{"compound": "Al₅Sc₄Ba", "space_group": "P4/mmm, no. 123", "method": "HSE03", "density of states within about 0.2 eV of the Fermi energy [states/eV per atom]": 0.451}
{"compound": "Pb₃S₂I₂ (110) surface", "space_group": "C2/m, no. 12", "system": "12.3 Å film", "method": "PET-OMat-S (machine-learned potential)", "surface energy [J m⁻²]": 0.17}
{"compound": "Zr₄Mg₃ (0001) surface", "space_group": "P6₃/m, no. 176", "system": "5.0 Å film", "method": "mBEEF", "remark": "doubtful: it includes the strain energy of another functional's geometry", "surface energy [J m⁻²]": 1.15}
{"compound": "TlHgRbCl₆", "space_group": "P312, no. 149", "system": "neutral interstitial Li, 27-atom cell, from the pure elements", "method": "HSE06", "remark": "doubtful: it includes the strain energy of another functional's geometry", "formation energy [eV]": -1.91}
{"compound": "IrRuO₄", "space_group": "I4₁md, no. 109", "method": "HISS", "atomic volume [Å³ per atom]": 10.2}
{"compound": "CaMnP₂O₇ (calcium manganese pyrophosphate)", "space_group": "P-1, no. 2", "system": "F dopant on an O site (site 7 of 7), 1 in 28", "method": "r2SCAN", "total magnetic moment per cell [Bohr magnetons]": 19, "largest local magnetic moment (spin contribution) [Bohr magnetons]": 4.585}
{"compound": "KBaSb", "space_group": "P63/mmc", "method": "PBEsol", "remark": "without LO-TO splitting", "highest-frequency Γ mode without LO–TO splitting [cm-1]": 134}
{"compound": "ZnAgPdBa (11-20) surface", "space_group": "R3m, no. 160", "system": "11.2 Å film", "method": "PBEsol", "vacuum work function [eV]": 3.19}